Calculated properties

Compound; Symmetry; System; Functional; Substitution energy E_sub [eV]
tetragonal Ba7Bi3O2; I4/mmm, #139; Sn dopant on a Bi site (9-fold site), 1 in 6; r²SCAN; 0.5